Computed values

Task: estimate the ωB97X-D3(BJ) result for gaseous Si(CH2Ph)Cl3 (name: (benzyl)trichlorosilane).
Answer: zero-point energy 3.433 eV

Task: estimate the r2SCAN+rVV10 result for the reaction Si-N + H2S → Si-SH + H-N of one molecule with one Si-N bond in hydrogenated amorphous silicon carbonitride (SiCN:H) with 39% H (modelled as Si36N22C28H54) (at one 1.77 Å bond picked for a low transition state, with the attacked Si bonded to 2 N and 2 C, and the leaving N to 1 H and 2 Si at angles of 116° and 118° to the bond, in the product) (remark: the glass is a bond-switching model; the attacked bond doesn't fully break).
Answer: Si–N distance (attacked atom to leaving atom) 2.14 angstrom, Si–S distance (attacked atom to the molecule's S) 2.23 angstrom, distance between the attacking molecule's sulfur and the transferring hydrogen 2.72 angstrom and d(N_leaving–H_transferred) 1.02 angstrom

Q: What does ωB97M(2)//PBE0-D3(BJ) give for the gas-phase reaction SiCl3OC(CH3)(CHC(CH3)(O)) → CH3C(O)CHCCH2 + SiCl3OH (remark: the same calculation in ωB97M-V missed its lab check on main-group barriers)?
A: The transition-state enthalpy relative to reactants at 298 K, one step is 310.9 kJ/mol.

Task: estimate the HSE06 hybrid DFT result for As on Si's site next to F on C's site in 4H-SiC [P63mc] (in its lowest form at each charge) (remark: not checked against measurements).
Answer: hydrostatic strain-induced shift in formation energy for charge state q = +1 at ΔV/V = -1.5%, with EF at the valence band maximum 191 meV, hydrostatic strain-induced shift in formation energy for charge state q = +1 at ΔV/V = +1.5%, with EF at the valence band maximum -190 meV, change in defect formation energy at +2% biaxial strain in the (001) plane for charge state +1, with the Fermi level at the VBM -485 meV, change in defect formation energy at -1% strain under uniaxial stress along [100] for charge state +1, most favorable orientation, Fermi level at the VBM 140 meV and change in defect formation energy at +1% strain under uniaxial stress along [100] for charge state +1, most favorable orientation, Fermi level at the VBM -95 meV

Q: What does vdW-DF2 give for TiCl₄ on unpassivated, bare Co(0001) (adsorbed as the whole molecule, 1.19 per square nanometre)?
A: The shortest Ti(adsorbate)-Co(surface) bond length is 2.18 angstrom.

Q: What does RPA@PBEsol//r2SCAN+rVV10 give for HCl adsorbed on TiN(111) terminated by a complete O layer on the sites of the next N layer (adsorbed as the whole molecule, 1.08 per square nanometre) (remark: not checked against measurements; an idealized termination)?
A: The E_ads (negative for stable adsorption) is -0.13 eV.

Q: What does PBEsol ΔSCF on r2SCAN+rVV10 geometries give for an F atom (bonded to C; one of 3 alike) of intact adsorbed CF3 on bare CoSi2(111), ending in a Si-Co-Si trilayer (coverage 0.91 per nm²) (remark: not checked against measurements; at best metastable, as a reacted form is lower)?
A: The F 1s binding energy shift relative to F bonded to H in gas-phase HF (work function of the adsorbate-free surface added) is -2.75 eV.

Task: estimate the ωB97X-D3(BJ) result for gaseous CrH2 (name: chromium dihydride).
Answer: harmonic frequency ω_1 (of 3 modes, lowest first) 612 1/cm, harmonic frequency ω_2 (of 3 modes, lowest first) 1681 1/cm and harmonic frequency ω_3 (of 3 modes, lowest first) 1721 1/cm

Q: What does ωB97M-V//r2SCAN+rVV10 give for the reaction PCl3 → PCl2* + Cl* on a-HfO₂ (6.7 OH/nm²) (simulation cell cross-section 1.19 nm²) (remark: not checked against measurements; one patch of a glass that a learned potential made; other bonds change too)?
A: The reaction energy to the adsorbed products, relative to the separated reactants is -2.15 eV.

Q: What does LAK on r2SCAN geometries give for an O atom (bonded to 2 Ga and 1 Zn at 1.86 to 2.02 Å) in InGaZnO₄ (amorphous, low density, 5.24 g/cm³) (defect-free quenched configuration #4) (remark: such values missed their lab check; a learned potential made the glass)?
A: The ¹⁷O NMR quadrupolar coupling parameter C_Q is 4.56 MHz.

Task: estimate the DLPNO-CCSD(T)/CBS//B3LYP-D4 plus ωB97M-V/SMD solvation result for the aqueous reaction SiF₃-N(SiH₃)₂ + F⁻ (Si–N cleavage, SiN_x cluster model) (microsolvated by 3 extra waters, 1 mol/L etchant, associative route) (remark: this method missed its lab check).
Answer: complexation free energy at 25 °C (reactant complex minus separated reactants) 41.6 kJ/mol, Gibbs free energy of the first intermediate (adduct) relative to the separated reactants at 25 °C -24.8 kJ/mol, G_rel(TS2) at 25 °C (Si–O bond making, isolated reactants = 0) -1.5 kJ/mol, relative Gibbs energy of the adduct INT2 (25 °C, separated reactants as zero) -5.9 kJ/mol, Gibbs free energy of TS3 (3 H transfers) relative to the separated reactants at 25 °C 51.6 kJ/mol and relative free energy ΔG of the adduct INT3 at 25 °C with the separated reactants as reference -20.2 kJ/mol

Q: What does r2SCAN with semicore states give for an O atom (bonded to 3 Ga and 1 Zn at 1.87 to 2.18 Å) in amorphous Ga-Zn-O with Ga:Zn = 5:1 (defect-free quenched configuration #1) (remark: such values missed their lab check; a learned potential made the glass)?
A: The ¹⁷O NMR quadrupolar coupling parameter C_Q is 2.59 MHz.

Q: What does r2SCAN+rVV10 give for the ligand transfer F* + Si(CH3)3(NMe2) → NMe2* + SiF(CH3)3, which hands NMe2 to a top Si atom (originally bonded to 3 O and 1 F) on α-cristobalite SiO₂(101) slab with a surface concentration of 4.9 F atoms per nm² (1.63 nm^2 surface supercell)?
A: The length of the newly formed N-Si bond in the product is 1.68 angstrom.

Q: What does ωB97M-V//ωB97X-D3(BJ) give for gaseous TaBr4⁻ (triplet, anion of: tantalum tetrabromide) (remark: the singlet is spin-contaminated, so the true gap is probably about twice this)?
A: The singlet–triplet splitting ΔEST (singlet minus triplet, no ZPE) is 0.27 eV.

Task: estimate the CCSD(T)//ωB97X-D3(BJ) result for the gas-phase dissociative ionization e⁻ + RhCp(CO) → Rh(CO)⁺ + Cp + 2 e⁻ (remark: not checked against measurements; a large triples correction; a ground state's spin is unsure).
Answer: thermodynamic threshold energy at 0 K 11.09 eV

Q: What does rev-vdW-DF2//r2SCAN+rVV10 give for the reaction nPrCOOH → C4H7O2* + H* (by C-H scission; nPrCOOH = butanoic acid) on bare Ru(0001) slab (simulation cell cross-section 1.01 nm²) (remark: r2SCAN+rVV10 missed its lab check on barriers)?
A: The barrier height measured from the adsorbed state is 0.38 eV and the apparent barrier (transition state vs. separated reactants) is -0.66 eV.

Q: What does HSE06 hybrid DFT give for a N₂_i molecule in a-In-Ga-Zn-O at an In:Ga:Zn atomic ratio of 2:3:1 (site beside a cavity, molecular N₂ when q = 0, no metal–N bond at either end, n-type limit with EF at the CBM, vs. N₂ gas) (remark: a learned potential made the glass; not checked against measurements; without dispersion; one site in one model)?
A: The formation energy of the defect in the 0 charge state is 1.69 eV.

Task: estimate the ωB97M-V//ωB97X-D3(BJ) result for the gas-phase abstraction Si(OCH3)4 + H → Si(OCH2)(OCH3)3 + H2.
Answer: 298 K reaction enthalpy -27.0 kJ/mol, reaction Gibbs free energy (T = 100 °C, p = 1 bar) -39.2 kJ/mol, reaction Gibbs free energy (T = 200 °C, p = 1 bar) -43.0 kJ/mol, reaction Gibbs free energy (T = 300 °C, p = 1 bar) -47.1 kJ/mol and reaction Gibbs free energy (T = 400 °C, p = 1 bar) -51.3 kJ/mol

Task: estimate the LAK ΔSCF on r2SCAN geometries result for an O atom (neighbours Zn at 1.98 Å (which has 4 O), Zn at 2.00 Å (4 O), In at 2.17 Å (6 O), In at 2.22 Å (5 O); 2.65 Å from the defect) at interstitial H (charge -1; as H on metal; nearest metals In at 1.8 Å, Ga at 2.2 Å, Ga at 2.7 Å, Zn at 3.1 Å and In at 3.1 Å) in a-In–Ga–Zn–O with cation ratio In:Ga:Zn = 1:2:1 (remark: not checked against measurements; a learned potential made the glass; usually not the lowest form at this charge; without the cell's charged background, about 0.2 eV higher per unit of positive charge).
Answer: O 1s BE shift vs. mean O BE of the defect-free film -0.53 eV

Q: What does LC-ωPBE-D3(BJ)/SMD//B3LYP-D4 with no outer waters give for the aqueous conversion of [PbF2(H2O)] (distorted trigonal pyramidal, singlet) to [PbF2] (bent, singlet) (balanced by liquid water) (remark: not checked against measurements)?
A: The Gibbs energy change under standard-state conditions at 25 °C is 4.3 kJ/mol.

Task: estimate the RPBE result for O on S's site next to W on Mo's site in 2H-MoS2 [P63/mmc] (2H polytype, at the measured lattice, charge 0, Cs symmetry, local vibrational mode: the 2nd highest of 3) (remark: may lie within the host's longitudinal optical band).
Answer: harmonic vibrational wavenumber 478 1/cm

Q: What does RPBE give for ZrB₂ [#191] (AlB₂-type crystal, [-12-10] shear loading on (10-11), cell otherwise free to relax)?
A: The true (Cauchy) shear stress when sheared by 1.4% is 3.41 GPa, the true (Cauchy) shear stress when sheared by 3.5% is 8.48 GPa, the true (Cauchy) shear stress when sheared by 7% is 16.7 GPa, the true (Cauchy) shear stress when sheared by 10.5% is 24.1 GPa, the true (Cauchy) shear stress when sheared by 14% is 30.6 GPa and the true (Cauchy) shear stress when sheared by 17.5% is 35.8 GPa.

Task: estimate the ωB97M-V//ωB97X-D3(BJ) result for the gas-phase dissociative ionization e⁻ + ScCp3 → ScCp2 + Cp⁺ + 2 e⁻ (remark: not checked against measurements).
Answer: thermodynamic threshold energy at 0 K 11.31 eV

Q: What does optB88-vdW//rev-vdW-DF2 give for adsorbed HCp on the (100) surface of HfN terminated by both hafnium and nitrogen (remark: the same calculation in rev-vdW-DF2 missed its lab check on binding energies; the program warned about an electronic state)?
A: The ΔG_ads (harmonic approximation, 200 °C, 10 Pa) is -0.61 eV, the ΔG_ads (harmonic approximation, 300 °C, 10 Pa) is -0.33 eV and the ΔG_ads (harmonic approximation, 400 °C, 10 Pa) is -0.06 eV.

Task: estimate the HSE06-D3(BJ)//r2SCAN+rVV10 result for the etch step (*Si)2SiF2 + H2O(g) → (*Si)SiF2(OH) + *SiH (H2O breaking the Si-Si back bond; once the site has reacted with 1 HF) on Si(100)-(2×1) surface with every surface dimer terminated by one H per atom (1.18 nm^2 surface supercell) (remark: r2SCAN+rVV10 missed its lab check on barriers).
Answer: barrier height measured from the adsorbed state 1.22 eV, energy of the transition state relative to the isolated reactants 1.02 eV, activation energy of the reverse reaction 1.73 eV and effective barrier, defined as the largest rise from any state to a later state 1.22 eV

Task: estimate the RPBE ΔSCF on r2SCAN+rVV10 geometries result for a Si atom (in C4H13NSi2; bonded to N and 3 C) of reacted SiMe3(NHSiMe3) (split into C4H13NSi2 (on Rh) and 2 × CH3 (on Rh)) on Rh(111) (clean surface) (coverage = 1.01/nm2) (remark: its lab check passed, but had no case like this; other products may be lower; the hole is probably overscreened in this small cell).
Answer: Si 2p3/2 binding energy (referenced to the Fermi level, calibrated to one measured line) 100.90 eV

Q: What does harmonic transition-state theory on rev-vdW-DF2 give for cleavage of hydrogen from surface-bound HCO, with CO and H both staying adsorbed, on RuAl(100) terminated by aluminum (remark: this method missed its lab check on barriers)?
A: The log10 kf(200 °C) in s⁻¹ is 7.7, the log10 kf(300 °C) in s⁻¹ is 8.9, the log10 kf(400 °C) in s⁻¹ is 9.8 and the log10 of the backward rate constant in site⁻¹ s⁻¹ at 300 °C and unit coverages is 10.7.

Q: What does r2SCAN+rVV10 give for one Fe atom on free-standing monolayer 1H-MoS2 with O in place of both S atoms of one column (where it lands, in a periodic sheet of 81 atoms)?
A: The absolute HOMO level on the vacuum scale, atom side is -4.61 eV and the LUMO energy referenced to vacuum at the atom-bearing face is -4.19 eV.

Q: What does transition-state theory on r2SCAN+rVV10 give for the reaction [C2H5O]* + HfCl4 → Cl* + [C2H5O]HfCl3 at a full inhibitor layer of ethanol (bound by EtOH + OH* → C2H5O* + H2O; 4.5 per nm²), less one molecule per cell, on hydroxylated m-ZrO₂(-111), bridging OH coverage 4.5 nm⁻² (surface cell area 1.33 nm², p = 10 Pa) (remark: not checked against measurements; no saddle was found; the products lie above the transition state; with estimated vibrations)?
A: The common logarithm of the net per-site reaction rate in s⁻¹ at 150 °C, competition from other reactions ignored is -12.2, the common logarithm of the net per-site reaction rate in s⁻¹ at 250 °C, competition from other reactions ignored is -6.2 and the common logarithm of the net per-site reaction rate in s⁻¹ at 350 °C, competition from other reactions ignored is -2.2.

Q: What does rev-vdW-DF2//r2SCAN+rVV10 give for the removal of one surface atom as GeH(g) on initially bare Si0.5Ge0.5(100), with buckled dimers (p(2×2)), after adsorbing 0.8 HF per nm² (1.23 nm^2 surface supercell) (remark: not checked against measurements; an upper bound; one random arrangement of the alloy)?
A: The removal energy at the easiest site found, with any ligands taken from the surface is 4.88 eV.

Q: What does r2SCAN+rVV10 give for a free-standing (100) slab of polar orthorhombic (Pca21) Hf₀.₅Zr₀.₅O₂ with 6 cation layers (polar axis [001], Hf planes alternating with Zr planes, O → 2 F substitution at a coverage of 1 per 26 Å² on each surface) (remark: not checked against measurements)?
A: The polar displacement at the film center normalized to the bulk value (along the bulk polar direction) is 94 %, the magnitude of the in-plane relative cation–anion displacement in the middle of the slab is 0.272 angstrom and the relative cation–anion displacement at the centre of the film (positive for cations shifted towards the positive surface) is 0.006 angstrom.

Task: estimate the LAK on r2SCAN geometries result for an In atom (neighbours O at 2.05, 2.09, 2.13, 2.18 and 2.20 Å; nearest metal In at 3.35 Å; 4.28 Å from the defect) at an O vacancy (charge +1; the missing O was bonded to 3 Ga; nearest metals Ga at 2.0 Å, Ga at 2.0 Å, Ga at 2.4 Å, In at 3.4 Å and Ga at 3.7 Å) in amorphous In-Ga oxide (In:Ga = 1:1) (remark: a learned potential made the glass; it may ionize in a larger cell; this form is never the stable one in HSE06).
Answer: l = 0 component of the spin population in the atom's PAW augmentation sphere 0.002 electrons, p component of the local spin magnetization in the PAW sphere 0.000 electrons and spin-up minus spin-down d occupation in the atom's PAW sphere 0.000 electrons